## Na3Ba2CaP2Sb (Amm2)
r2SCAN results
mean clamped-ion dielectric constant: 7.699
zero-frequency electronic refractive index (directional average): 2.775